First-principles data

When Co3Pt2Ni3 (space group R-3m) is calculated with AM05 (remark: doubtful: it includes the strain energy of another functional's geometry), the enthalpy of formation is 0.12 eV atom⁻¹. When Na2WBr6 (space group Fm-3m) is calculated with DFT-PBEsol, the density of states within about 0.2 eV of the Fermi energy is 0.907 states/eV per atom. When C2H6Cl5SeTa (space group Cmc21) (+2% biaxial strain in the (001) plane, other dimensions held) is calculated with HSE06+D3, the theoretical lowest direct band-gap energy E_dir is 3.355 eV. When In3Ga5Sb5As3 (space group Pmm2) (+0.5% biaxial strain in the (100) plane) is calculated with DFT-PBEsol, the ΔE vs. the undeformed cell is 0.433 meV/atom and the average in-plane stress (tensile positive) is 0.544 GPa. When AgCuLa2Ba2O8 (space group Amm2, orthorhombic) is calculated with DFT (r2SCAN), the density of states within about 0.4 eV of the Fermi energy is 0.246 states/eV per atom. We ran DFT-PBEsol on BiNiV (space group P6_3/mmc, hexagonal) (remark: not the ground state) and found that its bulk modulus B0 is 134 GPa. We ran DFT-PBEsol on CoPt2Ni3GeSi5 (space group Pmm2) and found that its theoretical E_gap is 0.00 eV. When Al2MoTi3 (space group P4/mmm, tetragonal) (8 GPa) is calculated with hybrid DFT (HSE06) (remark: doubtful: the run may have ended in a false, metastable or unconverged electronic or spin state), the density of states within about 0.2 eV of the Fermi energy is 0.348 states/eV per atom. We ran DFT (r2SCAN) on Zn2Pb2SeTe3 (space group P-4m2, tetragonal) (1.5 GPa) and found that its cell volume per atom is 33.3 Å³ per atom. We ran DFT-PBEsol on GaSnBO4 (space group Pnma, orthorhombic) and found that its cell volume per atom is 12.1 Å³ per atom. We ran DFT (r2SCAN) on Sc2SiSe (space group Cmcm, orthorhombic) and found that its enthalpy of formation is -1.38 eV atom⁻¹. When Y4P3Bi (space group Pm-3m, cubic) is calculated with MACE-MPA-0 (machine-learned potential), the VRH shear modulus G is 51.81 GPa, the Young's modulus E in the Hill approximation is 126.3 GPa, the elastic constant C11 is 180.3 GPa, the elastic constant C12 is 22.36 GPa, the elastic constant C44 is 38.83 GPa and the VRH Poisson's ratio is 0.219. We ran DFT-PBEsol on cubic lanthanum aluminum oxide (space group Pm-3m, cubic) and found that its minimum optical phonon frequency ω_min at the Γ point (imaginary modes negative) is 150.8 cm⁻¹. When In4AuNi7 (space group P-6m2, hexagonal) is calculated with SCAN (remark: doubtful: the cell isn't fully relaxed), the enthalpy of formation is 0.04 eV atom⁻¹. When Sn3Nb2S10 (space group C2/m, monoclinic) is calculated with r2SCAN+D3(BJ), the theoretical lowest direct band-gap energy E_dir is 0.329 eV. When C4H10Se (space group P2_1, monoclinic) (1 GPa) is calculated with rVV10 (remark: without LO-TO splitting), the highest Γ-point phonon frequency is 3045 cm⁻¹. When TiPdGe (space group Pnma) (at 5 GPa) is calculated with DFT (r2SCAN), the longest Ge–X distance (X = first-shell neighbor) is 2.774 Å and the volumetric strain is -2.818 %. When HgGaSbS (space group R3m) is calculated with hybrid DFT (HSE06), the cell volume per atom is 27.5 Å³ per atom. When Al6MnBa (space group P4/mmm, tetragonal) is calculated with DFT (r2SCAN), the minimum optical phonon frequency ω_min at the Γ point (imaginary modes negative) is 72.67 cm⁻¹. We ran hybrid DFT (HSE06) on WMoN4 (space group P-6m2, hexagonal) (biaxial ε∥ = +1%, (11-20) plane) and found that its cell volume per atom is 9.5 Å³ per atom. When In3Rh (space group P4_2/mnm, tetragonal) (8 GPa) is calculated with DFT-PBEsol, the density of states within about 0.4 eV of the Fermi energy is 0.252 states/eV per atom. We ran DFT (r2SCAN) on CuMg2 (space group P-3m1, trigonal) and found that its unit-cell parameter a is 3.026 Å, its cell parameter along the c axis is 13.85 Å, its crystal density is 3.391 g cm⁻³, its mean nearest-neighbor separation is 2.731 Å and its smallest separation between any copper atom and another atom is 2.468 Å. We ran r2SCAN+D3(BJ) on C6H3Cl3 (space group C2/c) (at 4 GPa) and found that its electron effective mass is 2.19 m₀. When GaIn2As3 (space group C2/m, monoclinic) (+2% (001) biaxial strain, out-of-plane dimension fixed) is calculated with DFT-PBEsol, the mean nearest-neighbor separation is 2.665 Å, the minimum distance from Ga to its nearest neighbors is 2.719 Å and the longest Ga–X distance (X = first-shell neighbor) is 3.300 Å. We ran hybrid DFT (HSE06) on CO2 (carbon dioxide) (space group P4_2/mnm, tetragonal) (P42/mnm starting geometry) (remark: doubtful: it includes the strain energy of another functional's geometry) and found that its energy per atom referenced to the R-3c structure is -1.98 meV/atom. When Pd3Si4 (space group C2/m, monoclinic) is calculated with DFT-PBEsol, the cell volume per atom is 15.5 Å³ per atom. When MnSn (space group C2/m) is calculated with MACE-MPA-0 (machine-learned potential), the bulk modulus B0 is 63 GPa. When NiRu3Co2 (space group Amm2) is calculated with DFT-PBEsol, the density of states within about 0.2 eV of the Fermi energy is 1.211 states/eV per atom, the spin polarization P close to the Fermi level is -7.31 % and the maximum local spin moment is 1.099 μB. When GaHf2C (space group R3m, rhombohedral) (8 GPa) is calculated with DFT-PBEsol (remark: doubtful: the average over energy may be far from the value at the Fermi level itself, and can even change the other way), the density of states within about 0.2 eV of the Fermi energy is 0.281 states/eV per atom. When GaHf3N2 (space group Immm, orthorhombic) is calculated with vdW-DF-cx, the density of states within about 0.2 eV of the Fermi energy is 0.286 states/eV per atom. We ran r2SCAN+rVV10 on CSe2 (carbon diselenide) (space group P-3m1, trigonal) and found that its crystal density is 5.604 g cm⁻³, its mean nearest-neighbor separation is 2.250 Å, its unit-cell parameter a is 3.086 Å, its cell parameter along the c axis is 6.107 Å and its smallest separation between any carbon atom and another atom is 2.250 Å. We ran DFT (r2SCAN) on Zr5W4 (space group I4/mmm) (on the lattice of Nb5W4) and found that its density of states within about 0.2 eV of the Fermi energy is 1.148 states/eV per atom.